Calculated properties

Crystal	System	Method	Remark	Result
MoO(OH) adsorbed on Mo(110)	-	rev-vdW-DF2	-	minimum Mo-Mo bond length between adsorbate and surface 2.40 Å; shortest O–Mo bond length between adsorbate and surface 2.09 Å; longest Mo-O bond length in the adsorbate 2.13 Å; d_O–H of the adsorbed species 0.97 Å
MoO(NH₃)Cl₂* on the Mo/N-terminated β-Mo₂N(001) surface	-	rev-vdW-DF2	some starts fell apart, so it may be short-lived	minimum Mo-Mo bond length between adsorbate and surface 2.44 Å; shortest Cl–Mo bond length between adsorbate and surface 2.45 Å; shortest O–Mo bond length between adsorbate and surface 1.96 Å; longest Mo-Cl bond length in the adsorbate 2.81 Å; d_Mo–N of the adsorbed species 2.27 Å; d_N–H of the adsorbed species 1.02 Å
MoF₅ on Si-terminated tetragonal MoSi₂(112) in the presence of preadsorbed hydrogen (7.3 × 10¹⁴ atoms/cm²)	surface cell area 1.24 nm²	rev-vdW-DF2	the surface itself rearranges; the layer rearranges into a higher form than its reference, and a lower one may exist	minimum Mo-Mo bond length between adsorbate and surface 2.85 Å; shortest Mo–Si bond length between adsorbate and surface 2.87 Å; shortest F–Si bond length between adsorbate and surface 1.72 Å; longest Mo-F bond length in the adsorbate 2.29 Å